Simulation summary

We ran PBE0-D3(BJ)//ωB97X-D3(BJ) on the gas-phase dissociative electron attachment e⁻ + TaCl4(NEtMe) → TaCl3(NEtMe)⁻ + Cl (remark: not checked against measurements; a ground state's spin is unsure) and found that its thermochemical threshold Eth(0 K) is 2.79 eV. When the gas-phase dissociative electron attachment e⁻ + Si(O)MeF → SiOF + CH3⁻ is calculated with B2GP-PLYP-D3(BJ)//ωB97X-D3(BJ) (remark: not checked against measurements), the thermochemical threshold Eth(0 K) is 3.75 eV. When the gas-phase DEA reaction WO2F2 + e⁻ → WOF2 + O⁻ is calculated with r2SCAN-D4//ωB97X-D3(BJ) (remark: not checked against measurements), the thermochemical threshold Eth(0 K) is 5.95 eV. When H⁺ fragment ion production via e⁻ + BH2 → BH + H⁺ + 2e⁻ in the gas phase is calculated with ωB97M-V//ωB97X-D3(BJ) (remark: not checked against measurements), the thermochemical threshold Eth(0 K) is 16.91 eV. We ran r2SCAN-D4//ωB97X-D3(BJ) on the gas-phase electron-impact dissociative ionization e + SbF2 → SbF⁺ + F + 2e (remark: not checked against measurements) and found that its thermochemical threshold Eth(0 K) is 13.27 eV. We ran PBE0-D3(BJ)//ωB97X-D3(BJ) on the gas-phase dissociative electron attachment e⁻ + AlMe(SMe) → Al(SMe)⁻ + CH3 (remark: not checked against measurements) and found that its thermochemical threshold Eth(0 K) is 1.35 eV. When the gas-phase dissociative ionization e⁻ + SiF2(OEt) → SiF2⁺ + OEt + 2 e⁻ is calculated with PBE0-D3(BJ)//ωB97X-D3(BJ) (remark: not checked against measurements; a structure keeps a stray imaginary mode), the thermochemical threshold Eth(0 K) is 13.43 eV. When the gas-phase ion-pair formation e⁻ + PCl2(NHtBu) → PCl(NHtBu)⁺ + Cl⁻ + e⁻ is calculated with PBE0-D3(BJ)//ωB97X-D3(BJ) (remark: not checked against measurements), the thermochemical threshold Eth(0 K) is 6.55 eV. We ran CCSD(T)//ωB97X-D3(BJ) on the gas-phase electron-impact dissociative ionization e + TaHCl4 → TaCl4⁺ + H + 2e (remark: not checked against measurements) and found that its thermochemical threshold Eth(0 K) is 9.62 eV. We ran r2SCAN-D4//ωB97X-D3(BJ) on Cl⁺ fragment ion production via e⁻ + TaCl4(OSiH3) → TaCl3(OSiH3) + Cl⁺ + 2e⁻ in the gas phase (remark: not checked against measurements) and found that its thermochemical threshold Eth(0 K) is 17.01 eV. When ion-pair production in the gas phase (e + HfH3Cl → HfH2Cl⁺ + H⁻ + e) is calculated with r2SCAN-D4//ωB97X-D3(BJ) (remark: not checked against measurements), the thermochemical threshold Eth(0 K) is 10.03 eV. When the process CoCl(g) + e⁻ → Co⁺(g) + Cl(g) + 2e⁻ is calculated with r2SCAN-D4//ωB97X-D3(BJ) (remark: not checked against measurements; the double hybrid and the other functionals disagree), the thermochemical threshold Eth(0 K) is 11.94 eV.